Computed values

CuMgInTe3 (Cm, no. 8), (112) facet / r2SCAN+rVV10 / surface energy 0.5 J/m2
SrAg2Au (I4/mmm, no. 139), (105) facet / PBEsol (remark: perhaps lowered by a distortion) / surface energy 0.4 J/m2
CsAuSnS3 (P4/mcc, no. 124), (210) facet / r2SCAN+rVV10 (remark: perhaps lowered by a distortion) / surface energy 0.3 J/m2
body-centered cubic Nb, (310) facet / r2SCAN+rVV10 / surface energy 2.7 J/m2; vs observed: Nb (Im-3m): mean surface energy = 2.1 J/m² (high temperature, near melting point)
Bi3Nb12VO36 (P1, no. 1), (10-2) facet / r2SCAN (remark: may be polar) / surface energy 0.8 J/m2
Ti5Bi (Cmmm), (010) surface / r2SCAN+rVV10 / surface energy 1.4 J/m2
TiNbMo (Fmm2, no. 42), (011) facet / r2SCAN+rVV10 / surface energy 2.7 J/m2
Li2Mg6Al (Fmmm), (001) surface / r2SCAN / surface energy 0.7 J/m2
CuHg2BSe4 (I-42m, no. 121), (102) facet / r2SCAN+rVV10 / surface energy 0.3 J/m2
Cu2CdSiTe2S2 (Fmm2, no. 42), (113) facet / r2SCAN / surface energy 0.3 J/m2
Nb8Rh (R-3, no. 148), (3-2-12) facet / r2SCAN / surface energy 2.6 J/m2
Mo2O5 (I-4), (101) surface / r2SCAN+U / surface energy 0.7 J/m2
Pd2AuBi (Fm-3m, no. 225), (331) facet / RPBE / surface energy 0.6 J/m2
L12 Pd3Sn (Pm-3m), (221) surface / PBEsol / surface energy 1.6 J/m2
LaIn15Sb16 (Cm, no. 8), (001) facet / r2SCAN+rVV10 / surface energy 0.5 J/m2
Cu3V2O8 (P-1, no. 2), (012) facet / r2SCAN / surface energy 0.8 J/m2
Zr5In3Si (P63/mcm, no. 193), (0001) facet / r2SCAN+rVV10 / surface energy 1.9 J/m2
spinel CdRh2O4, (111) facet / PBEsol / surface energy 1.6 J/m2
Ge3Si13 (P1, no. 1), (1-22) facet / r2SCAN (remark: may be polar) / surface energy 1.6 J/m2
scheelite-type BaWO4 (I41/a, no. 88), (101) facet / r2SCAN / surface energy 0.5 J/m2
Sc2Pt3Si2 (Pbam, no. 55), (201) facet / r2SCAN / surface energy 1.7 J/m2
BaNi2Al5 (Immm), (001) surface, no spin / r2SCAN / surface energy 1.2 J/m2
Hf7RuO16 (P1), (001) surface / r2SCAN (remark: may be polar) / surface energy 1.4 J/m2
LuCrB4 (Cmmm, no. 65), (221) facet, no spin / r2SCAN+rVV10 / surface energy 3.0 J/m2